DFT results

1. the reaction Mo(CH2CHCH2)Cp(CO)2* → MoCp(CO)2* + CH2CHCH2* on Mo(110) precovered with 1.1 (Cp) per nm², 1.75 nm² cell: rev-vdW-DF2 (remark: the saddle has no imaginary mode on a rigid slab) Mo-C distance in the transition state (breaking bond) 3.30 Å, net Bader charge on the adsorbate in the transition state -2.79 e, zero-point correction to the forward barrier 0.00 eV
2. Ni adatom on free-standing 1H-MoS₂ monolayer with a θ = 21.8° 5-7 tilt GB featuring S-S bonds: HSE06+rVV10 on r2SCAN+rVV10 geometries (remark: the same calculation in r2SCAN+rVV10 missed its lab check) binding energy (at its deepest site, against the free atom, positive if bound) 5.08 eV, energy relative to the free atom (at the transition state for passing through) -3.63 eV, energy relative to an adatom on the pristine sheet (at its deepest site) -2.78 eV, energy relative to an adatom on the pristine sheet (at the transition state for passing through) -1.32 eV
3. hydroxylated (1̄11) face of monoclinic-phase HfO₂ bearing 2.3 terminal and 2.3 bridging OH groups per square nanometer, O atom (in Cl3MoO; bonded to Mo) of the adsorbed product of the step O-H* + MoOCl4 → O-MoOCl3* + HCl, adsorbed at a surface density of 0.76 × 10¹⁴ per cm²: r2SCAN on r2SCAN+rVV10 geometries (remark: the product may have lower forms; less sure, as electrons probably drifted into a level that the hole pulls down) Bader charge of O (with the core hole, counting its charge) -0.48 e, adsorbate's gain of Bader electrons with the core hole (which overstates the charge transfer) 0.41
4. one Ta atom on free-standing pristine monolayer 1T-HfSe2, where it lands, in a periodic sheet of 48 atoms: r2SCAN+rVV10 highest filled level relative to the vacuum (on the atom's side) -5.11 eV, lowest empty level relative to the vacuum (on the atom's side) -4.83 eV
5. amorphous SiO₂ with 4.1 OH/nm², band of the antisymmetric Si-O stretch of O bonded to two Si (one mode per cell) at the reacting site before the step O-SiHCl2* + H2O → O-SiHCl(OH)* + HCl (earlier: SiHCl3 binds at O-H and loses Cl as HCl), 1.5 nm² per periodic cell: r2SCAN+rVV10 (remark: not checked against measurements; one small patch, and a learned potential made the glass) infrared intensity (per cell, field normal to the surface) 260 km/mol
6. amorphous Al2O3 with 7.2 OH per nm², MoCl5 adsorbed on a full inhibitor layer of benzenethiol (bound by PhSH + OH* → C6H5S* + H2O; 2.7 per nm²), less one molecule per cell,, 1.11 nm² cell: HSE06-D3(BJ)//r2SCAN+rVV10 (remark: not checked against measurements; one patch of a glass that a learned potential made; the slab has a lower form) molecular adsorption energy (negative if bound) -1.86 eV
7. amorphous WO3 with 4.1 OH per nm² (a model of tungsten's native oxide), MoO2Cl2 adsorbed on a full inhibitor layer of butanethiol (bound by BuSH + OH* → C4H9S* + H2O; 4.1 per nm²), 1.46 nm² cell: rev-vdW-DF2//r2SCAN+rVV10 (remark: not checked against measurements; one patch of a glass that a learned potential made) molecular adsorption energy (negative if bound) -0.59 eV
8. gaseous hexafluorobutadiene (C4F6), F atom (bonded to C; F-C 1.35 Å; one of 2 alike), isolated gas-phase molecule: HSE06 ΔSCF on r2SCAN+rVV10 geometries core-level F 1s binding energy (from the vacuum level, calibrated to one measured line) 693.76 eV, core-level F 1s binding-energy shift (relative to F bonded to H in gaseous HF) -0.55 eV
9. AlAs (F-43m), Mg on Al's site at the intrinsic stacking fault on (111), charge -1: HSE06 on r2SCAN geometries (remark: not checked against measurements) segregation energy (on the site nearest the fault plane, negative if bound, from the side of the polar fault on which the guest's energy is lower) -0.011 eV, segregation energy (on the lowest site near the fault, negative if bound, from the side of the polar fault on which the guest's energy is lower) -0.019 eV
10. one Kr atom on free-standing graphene with a ten-atom hole (two fused rings) whose 8 rim atoms each carry one H: rev-vdW-DF2 on r2SCAN+rVV10 geometries (remark: r2SCAN+rVV10 missed its lab check on the few such cases measured; partly strain, at r2SCAN+rVV10's lattice constant) energy relative to the free gas (at the transition state for passing through) 0.34 eV, barrier to pass through the sheet from its physisorption well 0.47 eV
11. thermal ALD of Mo₃Si on Si-terminated Mo₃Si(110) using MoI₄, SiH₄ and H₂ in sequence, doses: 10 Pa for 2 s then 100 Pa for 10 s then 100 Pa for 10 s, with 5 s purges: a mean-field microkinetic model on rev-vdW-DF2 (worse than guessing on published processes) (remark: this model missed its lab check; growth from the precursor alone may be false; some by-products' volatility is assumed; by-products leave only because the model's crowding weakens their binding; unlimited, CVD-like growth from an endless supply of gas, off the film's composition, with solid MoI2 favoured) net Mo growth per cycle (300 °C) 320 atoms/nm², net Si growth per cycle (300 °C) 640 atoms/nm²
12. the reaction CH2OH* → CHOH* + H* on Co(0001): r2SCAN+rVV10//rev-vdW-DF2 (remark: not checked against measurements) reaction energy (each species adsorbed separately) -0.02 eV
13. the reaction CCCCC* → CCCC* + C* on Co/Si-terminated CoSi(100): rev-vdW-DF2 (remark: this method missed its lab check; the saddle has no imaginary mode on a rigid slab; the barrier may be too low, as DFT didn't follow the whole path) activation barrier from the adsorbed reactant 1.48 eV
14. the aqueous conversion of [Fe(OH)2(H2O)4]⁺ (distorted octahedral, sextet) to [Fe(OH)2(H2O)3]⁺ (trigonal bipyramidal, sextet), balanced by liquid water: ωB97M-V/SMD//B3LYP-D4 with no outer waters (remark: not checked against measurements) standard Gibbs energy change at 25 °C 7.4 kJ/mol
15. 4H-SiC (P63mc), Mn on Si's site, 4H polytype, charge +1, spin 1, on the hexagonal site of Si, about C3v symmetry, nucleus: Si with 4 C at 1.88 to 1.90 Å, 3.1 Å from the atom with the most spin, mean of 9 alike: DD-PBE0 on HSE06 geometries (remark: may be spin-contaminated; the isotropic part lacks core polarization) isotropic ²⁹Si hyperfine coupling a -13.1 MHz, axial ²⁹Si hyperfine coupling b (A∥ = a + 2b) -1.18 MHz
16. Rh (Fm3̄m), substrate-free layer, 1.32 nm thick, parallel to the (111) plane, [101̄] transport, 6 ML slab, 300 K: PBEsol on rescaled r2SCAN geometries (remark: not checked against measurements; functionals differ widely on its moments) ballistic conductance per width (Fermi level shifted by -0.2 eV) 34.6 G₀/nm, ballistic conductance per width (Fermi level shifted by -0.1 eV) 34.0 G₀/nm, ballistic conductance per width (Fermi level shifted by +0.1 eV) 30.8 G₀/nm, ballistic conductance per width (Fermi level shifted by +0.2 eV) 30.7 G₀/nm
17. amorphous In-Ga-Zn oxide (In:Ga:Zn = 1:1:2), Zn atom (bonded to 4 O; 3.88 Å from the defect) at an O vacancy holding one H (charge +1; as H on metal; the missing O was bonded to 3 In and 1 Zn; nearest metals Zn at 1.9 Å, In at 2.2 Å, In at 2.3 Å, In at 2.7 Å and Zn at 3.6 Å): r2SCAN (remark: not checked against measurements; a learned potential made the glass; includes a lasting rearrangement of the glass; without the cell's charged background, about 0.2 eV higher per unit of positive charge; with the core hole its sign may differ) initial-state Zn 1s binding-energy shift (relative to its element's mean in the defect-free film) 0.16 eV, initial-state Zn 1s binding-energy shift (relative to the same atom without the defect) 0.11 eV
18. TiN(100) (clean surface), surface Ti atom (bonded to 5 N, and to I of the adsorbate; level with the adsorbate-free surface's top heavy atom; one of 2 alike) beside intact adsorbed SiH2I2, adsorbed at a surface density of 0.86 × 10¹⁴ per cm²: PBEsol ΔSCF on r2SCAN+rVV10 geometries (remark: its lab check passed, but had no case like this; partly dissociated, with a bond stretched by over 18%) core-level Ti 2p3/2 binding-energy shift (relative to the substrate's own line) 0.20 eV
19. Ca and Ge co-doped wurtzite AlN (4.17% and 4.17% of cation sites, respectively), σ = 0, monodomain, single SQS configuration, Al₄₄Ca₂Ge₂N₄₈: LDA (remark: not checked against measurements) piezoelectric constant e33 1.61 C/m², piezoelectric constant e31 -0.64 C/m², piezoelectric constant e15 -0.38 C/m², piezoelectric constant e31,f of a clamped film -1.17 C/m²
20. the asymmetric 52.2° grain boundary (3 -4 0)/(2 -11 10) (Σ75) in bcc W: LAK + Landauer transport (remark: the same calculation in r2SCAN missed its lab check) specific resistance 2.00 fΩ m², mean electron reflection probability (incident from the (3 -4 0) grain) 58.8 %, mean electron reflection probability (incident from the (2 -11 10) grain) 58.6 %, Landauer conductance per area 0.2929 ×10¹⁵ S/m²
21. bare Ru(0001) slab, surface Ru atom (bonded to 9 Ru, and to F of the adsorbate; level with the adsorbate-free surface's top heavy atom; one of 3 alike) beside intact adsorbed HfF4, adsorbed at a surface density of 0.99 × 10¹⁴ per cm²: r2SCAN ΔSCF on r2SCAN+rVV10 geometries (remark: its lab check passed, but had no case like this) core-level Ru 3d5/2 binding energy (from the Fermi level, calibrated to one measured line) 279.82 eV, core-level Ru 3d5/2 binding-energy shift (relative to the substrate's own line) -0.17 eV, initial-state part of the Ru 3d5/2 shift (relative to the substrate's own line) -0.10 eV, final-state (screening) part of the Ru 3d5/2 shift (relative to the substrate's own line) -0.07 eV
22. splitting of surface-bound CH₃NH into surface-bound CH₃N and one hydrogen adatom on the nickel/silicon-terminated (010) face of NiSi (b the shortest axis, c the longest): r2SCAN+rVV10//rev-vdW-DF2 (remark: the same calculation in rev-vdW-DF2 missed its lab check) activation barrier from the adsorbed reactant 1.12 eV
23. gas-phase dissociative ionization e⁻ + SnCl3(OMe) → SnCl2(OMe) + Cl⁺ + 2 e⁻: ωB97M-V//ωB97X-D3(BJ) (remark: not checked against measurements) thermochemical threshold energy at 0 K 16.58 eV
24. clean C54-TiSi₂(001) slab, surface Si atom (bonded to 3 Si and 4 Ti, and to C of the adsorbate; 0.2 Å above the adsorbate-free surface's top heavy atom) beside intact adsorbed acetylacetone (enol), adsorbed at a surface density of 0.64 × 10¹⁴ per cm²: PBEsol ΔSCF on r2SCAN+rVV10 geometries (remark: its lab check passed, but had no case like this; the thin slab distorts; the surface is metastable, as it has a lower form) core-level Si 2p3/2 binding energy (from the Fermi level, calibrated to one measured line) 99.57 eV, core-level Si 2p3/2 binding-energy shift (relative to the substrate's own line) 0.41 eV